First-principles data

crystal	method	remark	log₁₀ of the upper limit on doping in cm⁻³
SnS, doped with 10^18.4 cm⁻³ Na, grown at 300 °C with anion share 1	our DFT code (r²SCAN)	in holes, at the solubility limit	20.09
GaAs:Be ([Be] = 10^18.5 cm⁻³, growth temperature 850 °C, anion share 0.75)	VASP (PBEsol with hybrid band edges)	in holes, at the solubility limit	20.15
SnSe:Na ([Na] = 10^20.1 cm⁻³, growth temperature 500 °C, anion share 1)	HSE (33% exact exchange) defect energies in mass action	in holes, at the solubility limit	19.62